Simulation summary

Fe3Pt4Ni [I4/mmm] by MACE-MPA-0 (machine-learned potential) -> elastic stiffness coefficient c44 108.9 GPa, highest Gamma-point phonon wavenumber of the calculated cell 244.4 cm⁻¹, νH 0.316, polycrystalline P-wave velocity 4.676 km/s, polycrystalline transverse sound velocity 2.425 km/s, Debye temperature derived from elastic moduli 335.6 K
Ni₂TeS₆ [P3̄1m] by GGA-PBEsol -> V/N 16.6 Å³ per atom
PtGeO [Pca21] by HSE06 hybrid DFT -> cell parameter a 5.490 Å, lattice constant b 5.534 Å, lattice parameter c 5.451 Å, ρ 11.38 g cm⁻³, mean nearest-neighbour distance 1.965 Å, ⟨dNN⟩ for Ge 1.828 Å
PbFeNbLi [F4̄3m] by DFT-LDA -> electron effective mass 0.46 mₑ
Hf₂O [P3̄m1] by SevenNet-0 (machine-learned potential) -> V/N 15.0 Å³ per atom
CdZnK₂F₆ [P4/mmm], (1,1) superlattice by GGA-PBEsol -> electron effective mass 0.45 mₑ
VCa₂O₃ [P3̄m1] by HSE06 hybrid DFT (remark: not the ground state) -> maximum site-projected spin moment 2.432 μ_B
Ru₄SiGe [P2₁/c], (2,2) superlattice by GGA-PBEsol -> V/N 13.2 Å³ per atom